formula	space group	case	functional	remark	formation energy [eV]
Pb3SnS3Se	Cm	neutral Pb vacancy (site 6 of 6), 48-atom cell, from the pure elements	r²SCAN	doubtful: it includes the strain energy of another functional's geometry	1.40
NbRuGe	P$\bar{6}$m2, no. 187	neutral Ru antisite on the Nb site ($\mathrm{Ru_{Nb}}$), 36-site supercell, all Δμ = 0 relative to the elemental phases	vdW-DF3-opt2	doubtful: it includes the strain energy of another functional's geometry	1.03